{"compound": "tetragonal CaRbBr2Cl", "space_group": "P4/mbm", "method": "r²SCAN+rVV10", "band gap pressure coefficient [meV/GPa]": 121, "computed V(dE_g/dV) [eV]": -2.99, "computed volume deformation potential of the minimum direct band gap [eV]": -2.16, "bulk modulus B [GPa]": 24.8}
{"compound": "triclinic C22H42", "space_group": "P-1", "method": "r²SCAN+rVV10", "band gap pressure coefficient [meV/GPa]": -7.9, "computed V(dE_g/dV) [eV]": 0.08, "computed volume deformation potential of the minimum direct band gap [eV]": -0.03, "bulk modulus B [GPa]": 10.2}